Calculated properties

(101)-oriented alpha-cristobalite SiO2 with 4.9 Q3 Si-OH surface sites per nm², band of the bend of OH bonded to two Hf (the lower in wavenumber of 2 such; one mode per cell) at the reacting site after the step Hf-O-H* + Hf(NMe2)4 → Hf-O-Hf(NMe2)3* + HNMe2 (earlier: HfCl4 binds at O-H and loses Cl as HCl, then H2O replaces the grafted group's Cl with OH, releasing HCl (three times)), 1.6 nm² cell
functional: rev-vdW-DF2
remark: such values missed their lab check in r2SCAN+rVV10; the product may have lower forms
harmonic wavenumber: 451 cm-1